Computed values

At the GW (G0W0@PBE) level, zinc-blende GaP (space group F-43m) (+2.4% biaxial strain in the (001) plane) shows a calculated smallest direct gap of 2.365 eV. When unstrained GaP (F-43m) is measured, the smallest direct gap is 2.77 eV (E0 transition).
According to GW (G0W0@PBE), alpha-LiAlO2 (space group R-3m) (at 4.5 GPa) has a calculated smallest direct gap of 9.708 eV.